| compound | space group | system | theory | result |
|---|---|---|---|---|
| wurtzite-stannite CZTS | - | temperature: 600, bands: hse06, carriers: holes, doping: 19 | AMSET without the carriers' screening of phonons (r2SCAN's bands fitted to HSE06's, with spin-orbit coupling) | mobility of holes at 600 K by AMSET 18 cm²/(V s); mobility of holes at 600 K by AMSET along the second-best axis 13 cm²/(V s); share of polar phonons in the pure crystal's scattering of holes at 600 K 93 %; rate at which polar phonons scatter holes in the pure crystal at 600 K 84.2 per ps; mobility with 10¹⁹ holes per cm³ at 600 K by AMSET 14 cm²/(V s); conductivity with 10¹⁹ holes per cm³ at 600 K by AMSET 22 S/cm |
| RhSbTe | P213 | - | AMSET without the carriers' screening of phonons (r2SCAN's bands fitted to HSE06's, with spin-orbit coupling) | mobility of holes at 600 K by AMSET 196 cm²/(V s); peak power factor with holes at 600 K by AMSET 129.4 μW/(cm K²); Seebeck coefficient with 10¹⁹ holes per cm³ at 600 K by AMSET 427 μV/K; peak figure of merit with holes at 600 K for an assumed lattice 2.82; mobility of holes at 600 K by AMSET along the second-best axis 196 cm²/(V s); rate at which polar phonons scatter holes in the pure crystal at 600 K 23.2 per ps |
| RbSb | P212121 | - | AMSET without the carriers' screening of phonons (r2SCAN's bands fitted to HSE06's, with spin-orbit coupling) | mobility of holes at 600 K by AMSET 2 cm²/(V s); peak power factor with holes at 600 K by AMSET 4.7 μW/(cm K²); Seebeck coefficient with 10¹⁹ holes per cm³ at 600 K by AMSET 477 μV/K; peak figure of merit with holes at 600 K for an assumed lattice 0.22; mobility of holes at 600 K by AMSET along the second-best axis 1 cm²/(V s); rate at which polar phonons scatter holes in the pure crystal at 600 K 483.5 per ps |
| spinel cadmium thioaluminate | - | - | AMSET without the carriers' screening of phonons (r2SCAN's bands fitted to HSE06's, with spin-orbit coupling) | mobility of holes at 600 K by AMSET 7 cm²/(V s); peak power factor with holes at 600 K by AMSET 17.9 μW/(cm K²); Seebeck coefficient with 10¹⁹ holes per cm³ at 600 K by AMSET 542 μV/K; peak figure of merit with holes at 600 K for an assumed lattice 0.77; mobility of holes at 600 K by AMSET along the second-best axis 7 cm²/(V s); rate at which polar phonons scatter holes in the pure crystal at 600 K 226.6 per ps |
| orthorhombic zinc germanium nitride | Pna2$_1$, No. 33 | - | AMSET without the carriers' screening of phonons (r2SCAN's bands fitted to HSE06's, with spin-orbit coupling) | mobility of holes at 600 K by AMSET 8 cm²/(V s); peak power factor with holes at 600 K by AMSET 10.9 μW/(cm K²); Seebeck coefficient with 10¹⁹ holes per cm³ at 600 K by AMSET 466 μV/K; peak figure of merit with holes at 600 K for an assumed lattice 0.47; mobility of holes at 600 K by AMSET along the second-best axis 7 cm²/(V s); rate at which polar phonons scatter holes in the pure crystal at 600 K 132.6 per ps |
| ordered Mg$_{0.4}$Hg$_{0.2}$Zn$_{0.4}$Se | Cmc2$_1$, No. 36 | temperature: 600, bands: hse06, carriers: holes, doping: 19 | AMSET without the carriers' screening of phonons (r2SCAN's bands fitted to HSE06's, with spin-orbit coupling) | mobility of holes at 600 K by AMSET 5 cm²/(V s); mobility of holes at 600 K by AMSET along the second-best axis 6 cm²/(V s); share of polar phonons in the pure crystal's scattering of holes at 600 K 96 %; rate at which polar phonons scatter holes in the pure crystal at 600 K 276.3 per ps; mobility with 10¹⁹ holes per cm³ at 600 K by AMSET 4 cm²/(V s); conductivity with 10¹⁹ holes per cm³ at 600 K by AMSET 7 S/cm |
| Cu$_2$CdSiSe$_4$ | Pmn2$_1$, No. 31 | - | AMSET without the carriers' screening of phonons (r2SCAN's bands fitted to HSE06's, with spin-orbit coupling) | mobility of holes at 600 K by AMSET 14 cm²/(V s); peak power factor with holes at 600 K by AMSET 11.1 μW/(cm K²); Seebeck coefficient with 10¹⁹ holes per cm³ at 600 K by AMSET 405 μV/K; peak figure of merit with holes at 600 K for an assumed lattice 0.42; mobility of holes at 600 K by AMSET along the second-best axis 10 cm²/(V s); rate at which polar phonons scatter holes in the pure crystal at 600 K 128.5 per ps |
| CuZn$_2$GaTe$_4$ | I$\bar{4}$2m, No. 121 | - | AMSET without the carriers' screening of phonons (r2SCAN's bands fitted to HSE06's, with spin-orbit coupling) | mobility of holes at 600 K by AMSET 59 cm²/(V s); peak power factor with holes at 600 K by AMSET 19.5 μW/(cm K²); Seebeck coefficient with 10¹⁹ holes per cm³ at 600 K by AMSET 355 μV/K; peak figure of merit with holes at 600 K for an assumed lattice 0.72; mobility of holes at 600 K by AMSET along the second-best axis 58 cm²/(V s); rate at which polar phonons scatter holes in the pure crystal at 600 K 57.5 per ps |
| Al$_2$SiTe | I$\bar{4}$2d, No. 122 | - | AMSET without the carriers' screening of phonons (r2SCAN's bands fitted to HSE06's, with spin-orbit coupling) | mobility of holes at 600 K by AMSET 63 cm²/(V s); peak power factor with holes at 600 K by AMSET 32.4 μW/(cm K²); Seebeck coefficient with 10¹⁹ holes per cm³ at 600 K by AMSET 387 μV/K; peak figure of merit with holes at 600 K for an assumed lattice 0.88; mobility of holes at 600 K by AMSET along the second-best axis 67 cm²/(V s); rate at which polar phonons scatter holes in the pure crystal at 600 K 44.2 per ps |
| arsenic pentasulfide (As$_2$S$_5$) | Fdd2, No. 43 | - | AMSET without the carriers' screening of phonons (r2SCAN's bands fitted to HSE06's, with spin-orbit coupling) | mobility of holes at 600 K by AMSET 2 cm²/(V s); peak power factor with holes at 600 K by AMSET 3.8 μW/(cm K²); Seebeck coefficient with 10¹⁹ holes per cm³ at 600 K by AMSET 503 μV/K; peak figure of merit with holes at 600 K for an assumed lattice 0.21; mobility of holes at 600 K by AMSET along the second-best axis 3 cm²/(V s); rate at which polar phonons scatter holes in the pure crystal at 600 K 313.5 per ps |
| Cd4Te3Se | P-43m | - | AMSET without the carriers' screening of phonons (r2SCAN's bands fitted to HSE06's, with spin-orbit coupling) | mobility of holes at 600 K by AMSET 20 cm²/(V s); peak power factor with holes at 600 K by AMSET 10.0 μW/(cm K²); Seebeck coefficient with 10¹⁹ holes per cm³ at 600 K by AMSET 379 μV/K; peak figure of merit with holes at 600 K for an assumed lattice 0.44; mobility of holes at 600 K by AMSET along the second-best axis 20 cm²/(V s); rate at which polar phonons scatter holes in the pure crystal at 600 K 132.9 per ps |
| Th$_3$PN$_3$ | R3m, No. 160 | temperature: 600, bands: hse06, carriers: holes, doping: 19 | AMSET without the carriers' screening of phonons (r2SCAN's bands fitted to HSE06's, with spin-orbit coupling) | mobility of holes at 600 K by AMSET 11 cm²/(V s); mobility of holes at 600 K by AMSET along the second-best axis 15 cm²/(V s); share of polar phonons in the pure crystal's scattering of holes at 600 K 90 %; rate at which polar phonons scatter holes in the pure crystal at 600 K 142.5 per ps; mobility with 10¹⁹ holes per cm³ at 600 K by AMSET 10 cm²/(V s); conductivity with 10¹⁹ holes per cm³ at 600 K by AMSET 16 S/cm |
| orthorhombic antiperovskite Ca$_3$AsN | - | - | AMSET without the carriers' screening of phonons (r2SCAN's bands fitted to HSE06's, with spin-orbit coupling) | mobility of holes at 600 K by AMSET 12 cm²/(V s); peak power factor with holes at 600 K by AMSET 5.5 μW/(cm K²); Seebeck coefficient with 10¹⁹ holes per cm³ at 600 K by AMSET 330 μV/K; peak figure of merit with holes at 600 K for an assumed lattice 0.23; mobility of holes at 600 K by AMSET along the second-best axis 12 cm²/(V s); rate at which polar phonons scatter holes in the pure crystal at 600 K 267.2 per ps |
| SnSi2S6 | C2/c | - | AMSET without the carriers' screening of phonons (r2SCAN's bands fitted to HSE06's, with spin-orbit coupling) | mobility of holes at 600 K by AMSET 2 cm²/(V s); peak power factor with holes at 600 K by AMSET 2.8 μW/(cm K²); Seebeck coefficient with 10¹⁹ holes per cm³ at 600 K by AMSET 495 μV/K; peak figure of merit with holes at 600 K for an assumed lattice 0.16; mobility of holes at 600 K by AMSET along the second-best axis 2 cm²/(V s); rate at which polar phonons scatter holes in the pure crystal at 600 K 382.8 per ps |
| Mg2PN3 | Cmc21 | - | AMSET without the carriers' screening of phonons (r2SCAN's bands fitted to HSE06's, with spin-orbit coupling) | mobility of holes at 600 K by AMSET 6 cm²/(V s); peak power factor with holes at 600 K by AMSET 5.4 μW/(cm K²); Seebeck coefficient with 10¹⁹ holes per cm³ at 600 K by AMSET 446 μV/K; peak figure of merit with holes at 600 K for an assumed lattice 0.27; mobility of holes at 600 K by AMSET along the second-best axis 4 cm²/(V s); rate at which polar phonons scatter holes in the pure crystal at 600 K 185.5 per ps |
| CuHg$_2$AlS$_4$ | I$\bar{4}$, No. 82 | temperature: 600, bands: hse06, carriers: holes, doping: 19 | AMSET without the carriers' screening of phonons (r2SCAN's bands fitted to HSE06's, with spin-orbit coupling) | mobility of holes at 600 K by AMSET 5 cm²/(V s); mobility of holes at 600 K by AMSET along the second-best axis 5 cm²/(V s); share of polar phonons in the pure crystal's scattering of holes at 600 K 96 %; rate at which polar phonons scatter holes in the pure crystal at 600 K 293.1 per ps; mobility with 10¹⁹ holes per cm³ at 600 K by AMSET 5 cm²/(V s); conductivity with 10¹⁹ holes per cm³ at 600 K by AMSET 7 S/cm |